Calculated properties

| crystal | case | method | remark | activation energy from the adsorbed state [eV] | transition-state energy relative to the separated reactants [eV] | reverse activation energy [eV] |
|---|---|---|---|---|---|---|
| clean Si(001)-2×1 | reaction H2O(g) → OH* + H* (dissociative adsorption) at the two atoms of one dimer (bare Si and bare Si), 2.36 nm² cell | RPBE//r2SCAN+rVV10 | r2SCAN+rVV10 missed its lab check on barriers | 0.39 | -0.06 | 2.01 |